- N on O's site in amorphous InGaZnO4 of low density (5.24 g/cm³), Fermi level at the conduction band minimum, against ½N2 and ½O2: r2SCAN (remark: a learned potential made the glass; not checked against measurements, and a related check on crystals missed; a single hole may be bound too weakly) σ(E_f) over sites, q = 0 0.15 eV